Computed values

With HISS, we obtain for V_Si near the 4H-SiC/SiO2 interface, SiO2 on both polar faces (0.7 Å into the 4H-SiC from interface 1, the Si face, (0001), of 4H-SiC against SiO2, at a site bonded to 3 C + 1 O, Fermi level at the VBM of 4H-SiC, against Si) (remark: one site in one model; includes a wider rearrangement of the stack; its rebonding leaves an atom further out short of a bond; a broken-symmetry spin state; not checked against measurements) a formation energy (charge -1) of 10.13 eV.
With r2SCAN, we obtain for an O atom (bonded to 1 In, 1 Ga and 1 Zn; 4.00 Å from the defect) at an O vacancy (charge +2; the missing O was bonded to 1 In and 2 Zn; nearest metals Zn at 1.9 Å, Zn at 2.3 Å, In at 2.4 Å, Zn at 3.3 Å and In at 3.3 Å) in amorphous InGaZnO4 (cooled at 270 K/ps) (remark: not checked against measurements; a learned potential made the glass; without the cell's charged background, about 0.2 eV higher per unit of positive charge; with the core hole its sign may differ) an initial-state O 1s binding-energy shift (relative to its element's mean in the defect-free film) of -0.09 eV and an initial-state O 1s binding-energy shift (relative to the same atom without the defect) of -0.10 eV.